PET-OMat-S (machine-learned potential) gives a (1 1 0)-oriented Sn₃Te surface [P4/mmm] (6.1 Å thick) a surface energy of 0.2 J m⁻². SevenNet-l3i5 (machine-learned potential) predicts that the (110) surface of DyPd2Sn [Fm-3m] (9.5 Å film) has a surface energy of 0.7 J m⁻². r2SCAN+SOC predicts that the (11-20) surface of Y2C [P-3m1] (3.5 Å film) (remark: doubtful: it includes the strain energy of another functional's geometry) has a surface energy of 1.0 J m⁻². DFT-LDA predicts that a (101̄1)-oriented LaMn₆Sn₄Ge₂ surface [P6/mmm] (12.2 Å thick) (remark: doubtful: it includes the strain energy of another functional's geometry) has a surface energy of 1.5 J m⁻². MACE-MPA-0 (machine-learned potential) predicts that a (112̄0)-oriented Sr₂FeAuO₆ surface [R3̄] (5.6 Å thick) (remark: not the ground state) has a surface energy of 0.6 J m⁻². r2SCAN meta-GGA gives a (1 0 0)-oriented HgZn₄S₄Se surface [Imm2] (5.8 Å thick) a surface energy of 0.5 J m⁻². DFT (PBEsol) predicts that a (0 1 0)-oriented SrLaAgSe₃ surface [P2₁/m] (8.5 Å thick) has a surface energy of 0.8 J m⁻². DFT (PBEsol) gives a (0 0 1) slab of protactinium(IV) chloride (PaCl₄) [I4₁/amd] (11.2 Å thick) a surface energy of 0.1 J m⁻². DFT-LDA predicts that a (112̄0)-oriented ScInSe₂ surface [R3m] (9.6 Å thick) (remark: doubtful: it includes the strain energy of another functional's geometry) has a surface energy of 0.6 J m⁻². r2SCAN meta-GGA gives a (1 0 0)-oriented Cs₄TeHI surface [I4mm] (8.5 Å thick) a surface energy of 0.2 J m⁻². HSE06 hybrid DFT predicts that the (100) surface of AuAg4Al [Cmmm] (7.8 Å film) (remark: doubtful: it includes the strain energy of another functional's geometry) has a surface energy of 1.0 J m⁻². HSE06 hybrid DFT gives the (110) surface of Hf3TaNi2 [Fmm2] (8.8 Å film) (remark: doubtful: it includes the strain energy of another functional's geometry) a surface energy of 2.2 J m⁻². DFT (PBEsol) gives a (1 0 0)-oriented Y₂Sc₂Ge₂N surface [I4/mmm] (4.3 Å thick) a surface energy of 1.5 J m⁻². HISS gives a (1 0 0)-oriented BaAg₂BSe₄ surface [I4̄2m] (6.8 Å thick) (remark: doubtful: it includes the strain energy of another functional's geometry) a surface energy of 0.4 J m⁻². BEEF-vdW gives a (0 1 0)-oriented Rb₂In₂As₂O surface [C2/m] (10.7 Å thick) (remark: doubtful: it includes the strain energy of another functional's geometry) a surface energy of 0.5 J m⁻². optB88-vdW gives the (010) surface of ScHfAu4 [C2/m] (5.3 Å film) (remark: doubtful: it includes the strain energy of another functional's geometry) a surface energy of 2.0 J m⁻².